Simulation summary

formula & space group & theory & volume [A^3/atom] \\
\hline
monoclinic AlMgSbTe & Cm, No. 8 & PBEsol & 31.3 \\